{"compound": "tetragonal Pd5ZnSe(101) surface", "space_group": "P4/mmm", "system": "terminated by half a plane of Pd over Pd and Pd", "method": "r²SCAN", "workfunction [eV]": 4.6}
{"compound": "LiBa3Ru2O9", "space_group": "Cmcm", "system": "(110) surface, ending in Li0.5Ba (out of Li2Ba2) over O, from the bulk band edges", "method": "r²SCAN", "EA [eV]": 3.7}
{"compound": "double perovskite Ba2MnMoO6", "space_group": "Fm-3m", "system": "(100) surface, ending in half a plane of Ba over O", "method": "r²SCAN+U", "isotropic surface stress f (tensile positive) [N/m]": 1.9}
{"compound": "η-Ti3NiAl2N", "system": "V_N[0], N-rich", "method": "r²SCAN", "E_form [eV]": 4.8}